{"formula": "fourth intermediate in the aqueous cleavage of the Si-N bond of Si(NH2)2F-NHSiH3 (a cluster model of silicon nitride) by HF with acetic acid", "case": "3 further explicit waters, etchant at 1 mol/L, its parts already together, associative path; at this point: adduct", "xc": "B3LYP-D4/C-PCM", "Si-N distance (bond to the leaving group) [Å]": 1.836, "Si-O distance (new bond) [Å]": 1.741, "angle between the new bond and the bond to the leaving group [degrees]": 91}
{"formula": "fourth transition state in the aqueous cleavage of the Si-N bond of SiF3-NH2 (a cluster model of silicon nitride) by F⁻", "case": "3 further explicit waters, etchant at 1 mol/L, associative path; at this point: Si-N breaks", "xc": "B3LYP-D4/C-PCM", "Si-N distance (bond to the leaving group) [Å]": 3.137, "magnitude of the imaginary frequency [cm-1]": 114}
{"formula": "second transition state in the aqueous cleavage of the Si-N bond of Si(NH2)(OH)2-NH2 (a cluster model of silicon nitride) by water", "case": "3 further explicit waters, in pure water, associative path; at this point: H transfer", "xc": "B3LYP-D4/C-PCM", "Si-N distance (bond to the leaving group) [Å]": 1.958, "magnitude of the imaginary frequency [cm-1]": 745}
{"formula": "first transition state in the aqueous cleavage of the Si-N bond of Si(OH)2-NH in the ring Si(OH)2NH(SiH2NH)3 (a cluster model of silicon nitride) by HF", "case": "3 further explicit waters, etchant at 1 mol/L, associative path; at this point: Si-F forms", "xc": "B3LYP-D4/C-PCM", "Si-N distance (bond to the leaving group) [Å]": 1.706, "magnitude of the imaginary frequency [cm-1]": 149, "Si-F distance (forming bond) [Å]": 2.384, "angle between the forming bond and the bond to the leaving group [degrees]": 84}
{"formula": "seventh transition state in the aqueous cleavage of the Si-N bond of Si(NH2)F2-NH2 (a cluster model of silicon nitride) by water (helped by H3PO4)", "case": "3 further explicit waters, etchant at 1 mol/L, associative path; at this point: Si-N breaks", "xc": "B3LYP-D4/C-PCM", "Si-N distance (bond to the leaving group) [Å]": 2.964, "magnitude of the imaginary frequency [cm-1]": 121}
{"formula": "the fourth transition state in the aqueous cleavage of the Si-N bond of Si(OH)3-NHCH3 (a cluster model of SiCN) by F⁻", "case": "3 further explicit waters, etchant at 1 mol/L, associative path; at this point: Si-N breaks", "xc": "B3LYP-D4/C-PCM", "Si-N distance (bond to the leaving group) [Å]": 2.565, "magnitude of the imaginary frequency [cm-1]": 46}
{"formula": "second transition state in the aqueous cleavage of the Si-N bond of Si(OSiH3)2(NH2)-NHSiH3 (a cluster model of silicon oxynitride) by water (helped by H3PO4)", "case": "3 further explicit waters, etchant at 1 mol/L, associative path; at this point: H transfer", "xc": "B3LYP-D4/C-PCM", "Si-N distance (bond to the leaving group) [Å]": 1.803, "magnitude of the imaginary frequency [cm-1]": 967}
{"formula": "first transition state in the aqueous cleavage of the Si-N bond of Si(NH2)3-NHSiH3 (a cluster model of silicon nitride) by F⁻", "case": "3 further explicit waters, etchant at 1 mol/L, associative path; at this point: Si-F forms", "xc": "B3LYP-D4/C-PCM", "Si-N distance (bond to the leaving group) [Å]": 1.734, "magnitude of the imaginary frequency [cm-1]": 140, "Si-F distance (forming bond) [Å]": 2.382, "angle between the forming bond and the bond to the leaving group [degrees]": 78}
{"formula": "third transition state in the aqueous cleavage of the Si-N bond of Si(NH2)(OH)2-N(SiH3)2 (a cluster model of silicon nitride) by water", "case": "3 further explicit waters, in pure water, associative path; at this point: Si-N breaks and H transfer", "xc": "B3LYP-D4/C-PCM", "Si-N distance (bond to the leaving group) [Å]": 2.115, "magnitude of the imaginary frequency [cm-1]": 672}
{"formula": "the first intermediate in the aqueous cleavage of the Si-N bond of SiF3-NHSiH3 (a cluster model of silicon nitride) by HF", "case": "3 further explicit waters, etchant at 1 mol/L, associative path; at this point: adduct", "xc": "B3LYP-D4/C-PCM", "Si-N distance (bond to the leaving group) [Å]": 1.732}
{"formula": "first-formed intermediate in the aqueous reaction of HF with the SiCN model cluster Si(CH3)(NH2)2-NHSiH3 that cleaves the silicon–nitrogen bond", "case": "3 further explicit waters, etchant at 1 mol/L, associative path; at this point: adduct", "xc": "B3LYP-D4/C-PCM", "Si-N distance (bond to the leaving group) [Å]": 1.744, "Si-O distance (new bond) [Å]": 1.833, "angle between the new bond and the bond to the leaving group [degrees]": 91}
{"formula": "first transition state for cleavage of the Si-N bond in the silicon nitride cluster model Si(NH2)2(OH)-NH2 by aqueous OH⁻", "case": "3 further explicit waters, etchant at 1 mol/L, associative path; at this point: Si-O forms and H transfer", "xc": "B3LYP-D4/C-PCM", "Si-N distance (bond to the leaving group) [Å]": 1.720, "magnitude of the imaginary frequency [cm-1]": 176, "Si-O distance (forming bond) [Å]": 2.466, "angle between the forming bond and the bond to the leaving group [degrees]": 82}
{"formula": "first transition state in the aqueous cleavage of the Si-N bond of Si(OH)3-NH2 (a cluster model of silicon nitride) by acid hydrolysis with H3O⁺", "case": "1 further explicit water, etchant at 1 mol/L, associative path; at this point: Si-O forms", "xc": "B3LYP-D4/C-PCM", "Si-N distance (bond to the leaving group) [Å]": 1.863, "magnitude of the imaginary frequency [cm-1]": 91, "Si-O distance (forming bond) [Å]": 2.319, "angle between the forming bond and the bond to the leaving group [degrees]": 177}
{"formula": "first intermediate (INT1) of H3PO4-promoted hydrolytic Si–N scission in the SiN_x model cluster Si(NH2)3-NHSiF3 in water", "case": "3 further explicit waters, etchant at 1 mol/L, associative path; at this point: adduct", "xc": "B3LYP-D4/C-PCM", "Si-N distance (bond to the leaving group) [Å]": 1.747, "Si-O distance (new bond) [Å]": 1.909, "angle between the new bond and the bond to the leaving group [degrees]": 87}
{"formula": "second intermediate in the aqueous cleavage of the Si-N bond of Si(NH2)(OH)2-NHSiH3 (a cluster model of silicon nitride) by HF with H3O⁺", "case": "3 further explicit waters, etchant at 1 mol/L, its parts already together, associative path; at this point: adduct", "xc": "B3LYP-D4/C-PCM", "Si-N distance (bond to the leaving group) [Å]": 1.945, "Si-F distance (new bond) [Å]": 1.637, "angle between the new bond and the bond to the leaving group [degrees]": 88}
{"formula": "transition state for C6H5NH2 + cyclo[CH2SiH2CH2SiH2] → C6H5NHSiH2CH2SiH2CH3 in the gas phase", "case": "singlet path; second reactant: a molecular model of a carbosilane ring of two Si; surface modeled: a low-k organosilicate", "xc": "ωB97X-D3(BJ)", "Si-N distance (forming bond) [Å]": 1.91, "Si-N Mayer bond order (forming bond)": 0.67}
{"formula": "fourth transition state in the aqueous cleavage of the Si-N bond of Si(NH2)(OH)2-N(SiH3)2 (a cluster model of silicon nitride) by HF", "case": "3 further explicit waters, etchant at 1 mol/L, associative path; at this point: Si-N breaks", "xc": "B3LYP-D4/C-PCM", "Si-N distance (bond to the leaving group) [Å]": 2.328, "magnitude of the imaginary frequency [cm-1]": 181}
{"formula": "first transition state in the aqueous cleavage of the Si-N bond of Si(NHSiH3)3-NH2 (a cluster model of silicon nitride) by acid hydrolysis with H3O⁺", "case": "3 further explicit waters, etchant at 1 mol/L, associative path; at this point: Si-O forms", "xc": "B3LYP-D4/C-PCM", "Si-N distance (bond to the leaving group) [Å]": 1.925, "magnitude of the imaginary frequency [cm-1]": 76, "Si-O distance (forming bond) [Å]": 2.232, "angle between the forming bond and the bond to the leaving group [degrees]": 177}
{"formula": "third intermediate in the aqueous cleavage of the Si-N bond of Si(NH2)3-N(SiH3)2 (a cluster model of silicon nitride) by H3PO4 with H3O⁺", "case": "3 further explicit waters, etchant at 1 mol/L, its parts already together, associative path; at this point: adduct", "xc": "B3LYP-D4/C-PCM", "Si-N distance (bond to the leaving group) [Å]": 1.794}
{"formula": "the gas-phase reaction HF + cyclo[NHSiH2NHSiH2] → NH2SiH2NHSiH2F", "case": "second reactant: a molecular model of a silazane ring of two Si; surface modeled: silicon nitride", "xc": "ωB97X-D3(BJ)", "remark": "a structure keeps a stray imaginary mode", "Si-N distance (reacting bond in the second reactant) [Å]": 1.73, "Si-N Mayer bond order (reacting bond in the second reactant)": 1.05, "Hirshfeld charge on the Si at the reaction site in the second reactant [e]": 0.42}
{"formula": "second transition state for Si–N bond breaking in aqueous silicon nitride etching by H2O with the aid of HF (cluster model Si(NHSiH3)3-NH2)", "case": "3 further explicit waters, etchant at 1 mol/L, associative path; at this point: Si-N breaks", "xc": "B3LYP-D4/C-PCM", "Si-N distance (bond to the leaving group) [Å]": 2.479, "magnitude of the imaginary frequency [cm-1]": 112}
{"formula": "the second transition state in the aqueous cleavage of the Si-N bond of Si(NH2)2F-N(SiH3)2 (a cluster model of silicon nitride) by H3PO4", "case": "3 further explicit waters, etchant at 1 mol/L, associative path; at this point: 2 H transfers", "xc": "B3LYP-D4/C-PCM", "Si-N distance (bond to the leaving group) [Å]": 1.736, "magnitude of the imaginary frequency [cm-1]": 216}
{"formula": "the fifth transition state in the aqueous cleavage of the Si-N bond of Si(NH2)3-NHSi(OH)3 (a cluster model of silicon nitride) by F⁻", "case": "3 further explicit waters, etchant at 1 mol/L, associative path; at this point: Si-N breaks", "xc": "B3LYP-D4/C-PCM", "Si-N distance (bond to the leaving group) [Å]": 2.524, "magnitude of the imaginary frequency [cm-1]": 111}
{"formula": "first intermediate (INT1) in the aqueous reaction of HF with Si(NHSiH3)(NH2)2-NHSiH3 (silicon nitride cluster model, Si-N scission)", "case": "3 further explicit waters, etchant at 1 mol/L, associative path; at this point: adduct", "xc": "B3LYP-D4/C-PCM", "Si-N distance (bond to the leaving group) [Å]": 1.742, "Si-F distance (new bond) [Å]": 1.738, "angle between the new bond and the bond to the leaving group [degrees]": 91}